DFT results

When trigonal AuAlTe2 (space group P3m1) is calculated with BLYP, the density of states within about 0.2 eV of the Fermi level is 0.260 states/eV per atom and the mean Fermi velocity is 3.008 10⁵ m/s.